* dysprosium nickel gallium selenide (Dy₃NiGaSe₇) (P6₃): DFT-r2SCAN splitting between the top valence band and the next same-spin band 0.00 eV
* calcium manganese oxide (Ca₂MnO₄) (Cmce): r²SCAN+U splitting between the top valence band and the next same-spin band 0.03 eV